[r²SCAN+U fit to orders] cubic Mg3NiO4 [Pm-3m], transition: Néel: mean-field Néel temperature T_N from energy mapping = 496 K, paramagnetic Curie temperature θp by total-energy mapping of magnetic orders = -573 K, width of the magnon spectrum from mapping the energies of magnetic orders onto a spin model = 126 meV, magnon speed from a fit to the energies of magnetic configurations = 46.4 km s⁻¹
[r²SCAN+U+rVV10 fit to orders, mean field] orthorhombic Fe2OCl4 [Cmc21], transition: Néel: mean-field Néel temperature T_N from energy mapping = 1114 K